First-principles data

Calculations on cubic ScAl [Pm-3m] (0.2 at.% excess Al) with PBEsol + transition-state theory with r²SCAN vibrations (remark: the same calculation in r2SCAN missed its lab check on diffusion in compounds; a lower path may exist) yield a Arrhenius activation energy at 300 °C of the net-transport (not tracer) diffusivity of Sc of 1.86 eV, a log10 of the net-transport (not tracer) diffusivity of Sc in cm²/s at 100 °C of -28.5, a log10 of the net-transport (not tracer) diffusivity of Sc in cm²/s at 300 °C of -19.8 and a log10 of the net-transport (not tracer) diffusivity of Sc in cm²/s at 400 °C of -17.4.